Simulation summary

[HSE06] MgZn3Se4 (P-43m), interstitial Pd, an ordered alloy (remark: a lower state may be missing; less sure for a partly filled d or f shell; a charge may not be stable; the host's gap may be too narrow; this method missed its lab check): transition level ε(+2/+1) measured from the VBM = 0.05 eV, transition level ε(+2/+1) measured down from the CBM = 2.59 eV
[r²SCAN with HSE06 band edges] MgZnO2 (Pmc21), Rh dopant on a Mg site (Rh_Mg), ordered phase of the alloy (remark: less sure for a partly filled d or f shell; the host's gap may be too narrow): transition level ε(+2/+1) measured from the VBM = 1.09 eV, transition level ε(+2/+1) measured down from the CBM = 2.77 eV, transition level ε(+1/0) measured from the VBM = 1.97 eV, transition level ε(+1/0) measured down from the CBM = 1.90 eV
[DD-RSH-CAM] wurtzite CdS, Pt in an interstitial position (Pt_i) (remark: a lower state may be missing; spin-orbit coupling matters here, and is left out; less sure for a partly filled d or f shell; a charge may not be stable; this method missed its lab check): transition level ε(+2/+1) measured from the VBM = 1.07 eV, transition level ε(+2/+1) measured down from the CBM = 1.74 eV, transition level ε(+1/0) measured from the VBM = 1.19 eV, transition level ε(+1/0) measured down from the CBM = 1.62 eV
[HSE06 + a hydrogenic model with r²SCAN's band mass] GaAl3P4 (P-43m), Si dopant on a Ga site (Si_Ga), ordered phase of the alloy (remark: this method missed its lab check): transition level ε(+1/0) measured from the VBM = 2.16 eV, transition level ε(+1/0) measured down from the CBM = 0.15 eV
[DD-r²SCAN] 4H-SiC, C-on-Si antisite adjacent to F in an interstitial position (C_Si–F_i), hexagonal Si site, spin moment 0 μB in charge state +1 and 1 μB in charge state 0 (remark: one charge is never the lowest (negative U)): transition level ε(+1/0) measured from the VBM = 1.92 eV, transition level ε(+1/0) measured down from the CBM = 1.58 eV
[HSE06] monoclinic HfO2 (P21/c), Ti dopant on a Hf site adjacent to a vacant O site (Ti_Hf–Va_O), 3-coordinate O site, mean O–Hf bond length 2.08 Å, spin-only moments 1 μB (charge +1) and 2 μB (charge 0): transition level ε(+1/0) measured from the VBM = 4.18 eV, transition level ε(+1/0) measured down from the CBM = 1.54 eV
[r²SCAN with HSE06 band edges] luzonite Ga3AlAs4 (P-43m), interstitial Fe, an ordered alloy (remark: a lower state may be missing; less sure for a partly filled d or f shell; a charge may not be stable): transition level ε(+2/+1) measured from the VBM = 0.13 eV, transition level ε(+2/+1) measured down from the CBM = 1.54 eV
[DD-RSH-CAM] rutile TiO2, Rh dopant on a Ti site (Rh_Ti) (remark: a charge may not be stable; less sure for a partly filled d or f shell): transition level ε(0/−1) measured from the VBM = 1.41 eV, transition level ε(0/−1) measured down from the CBM = 2.70 eV